According to HSE06, ordered BaZn2AlSi0.5Ge0.5 [Amm2] (-1.5% [001] uniaxial strain) has a calculated electronic band gap of 0.00 eV. At the HSEsol level, 27R-SiC [R3m] (+1.6% biaxial strain in the (0001) plane) shows a calculated minimum vertical band gap of 4.107 eV. Experiment gives unstrained SiC (3C, F-43m) a smallest direct gap of 6.0 eV (298 K).